Q: What does r²SCAN+rVV10//rev-vdW-DF2 give for beta-brass (CuZn) (remark: not checked against measurements; has imaginary modes)?
A: The harmonic enthalpy of formation at 298 K is -0.113 eV/atom.